Calculated properties

GGA-PBEsol run on Mo-doped t-Hf₀.₅Zr₀.₅O₂ (P42/nmc) with 12.5% of cation sites substituted and 6.25% of cation sites vacant for charge compensation, stress-free, Zr₁₄Hf₁₂Mo₄O₆₄ SQS supercell, one configuration (remark: not checked against measurements; the tetragonal cell is distorted, and is tetragonal only on average) finished: mean optical permittivity = 5.57
rev-vdW-DF2 run on adsorbate-free monoclinic HfO₂(001) surface, ordered monolayer of the thiol C2H6S (R-SH → RS* + H*, R = ethyl, H* on a surface anion), 2.53 molecules per square nanometre, with 2 in the computational cell (remark: this kind of calculation missed its lab check) finished: monolayer thickness (from the uncoated surface's top atom to the molecules', not counting H) = 2.9 Å
r²SCAN with semicore states run on amorphous InGaZnO4 of low density (4.75 g/cm³), In atom (bonded to 5 O at 2.06 to 2.22 Å), defect-free, quenched sample 5 (remark: such values missed their lab check, which had only other elements; a learned potential made the glass) finished: quadrupole coupling C_Q of ¹¹⁵In = -190 MHz
B2GP-PLYP-D3(BJ)//ωB97X-D3(BJ) run on gas-phase dissociative electron attachment e⁻ + SiF3(NHtBu) → SiF3⁻ + NHtBu (remark: not checked against measurements) finished: thermochemical threshold energy at 0 K = 2.54 eV
transition-state theory on HSE06-D3(BJ)//r²SCAN+rVV10 run on hydroxylated monoclinic ZrO₂(-111) with 4.5 bridging OH nm⁻², reaction C2H3O2* + H2 → AcOH + H* at a full inhibitor layer of acetic acid (bound by AcOH + OH* → C2H3O2* + H2O; 4.5 per nm²), surface cell area 1.33 nm², p = 10 Pa (remark: r2SCAN+rVV10 missed its lab check on layers' densities and losses; an unconfirmed saddle; the loss may only thin the layer; with estimated vibrations) finished: log10 of the net rate per site in s⁻¹, ignoring competing reactions (150 °C) = -17.9, log10 of the net rate per site in s⁻¹, ignoring competing reactions (250 °C) = -13.0, log10 of the net rate per site in s⁻¹, ignoring competing reactions (350 °C) = -9.7, log10 of the net rate per site in s⁻¹, ignoring competing reactions (450 °C) = -7.3
r²SCAN run on MgZn2-type KNa₂ (remark: a lower, magnetic state may exist) finished: lattice constant a = 7.480 Å, lattice constant c = 12.224 Å; vs experimental value: a = 7.5, c = 12.29 Å (C14)
vdW-DF2 run on AlCl3 adsorbed on Pt(111), with a quarter layer of O in fcc hollows (2×2), coverage 0.94 per nm², intact (remark: not checked against measurements; counts from the monomer, though the vapour can be largely dimers) finished: adsorption energy (negative if bound) = -1.56 eV
transition-state theory on r²SCAN+rVV10 run on Si₀.₅Ge₀.₅(100)-(2×1) with the dangling bond of each dimer atom saturated by one H, reaction Ge-H* + Hf(NMe2)4 → Ge-Hf(NMe2)3* + HNMe2 (Hf(NMe2)4 = tetrakis(dimethylamido)hafnium), surface cell area 1.22 nm², p = 10 Pa (remark: this method missed its lab check on sticking probabilities; one random arrangement of the alloy) finished: Arrhenius activation energy of the reaction from the adsorbed state (250 °C) = 0.30 eV, log10 of the prefactor of the reaction from the adsorbed state in s⁻¹ (250 °C) = 12.6, log10 of the rate constant of the reaction from the adsorbed state in s⁻¹ (250 °C) = 9.7, log10 of the reverse rate constant in s⁻¹ (250 °C) = 9.9, log10 of the reaction probability per collision (250 °C) = -3.5